| Crystal | Symmetry | Theory | Result |
|---|---|---|---|
| La2MgRh3As4 | P-4m2 | DFT-r2SCAN | principal EFG component V_zz at the La site -1.65 ×10²¹ V/m²; electric field gradient asymmetry η at the lanthanum nucleus 0.58; size of the La NMR quadrupolar coupling C_Q 8.23 MHz; highest nuclear quadrupole resonance frequency of lanthanum 1.70 MHz; principal EFG component V_zz at the Mg site 0.06 ×10²¹ V/m²; electric field gradient asymmetry η at the magnesium nucleus 0.00 |
| Sc₃HfCu₂ | No. 99 | DFT-r2SCAN | formation energy from the elements -0.1 eV per atom |
| Sr2BiPtO6 | C2/m | DFT-r2SCAN | formation energy from the elements -1.8 eV per atom |
| Sr3Pd2O5 | Immm | DFT-r2SCAN | imaginary part of the dielectric constant due to interband transitions at 3 eV 2.5; imaginary part of the dielectric constant due to interband transitions at 5 eV 6.9 |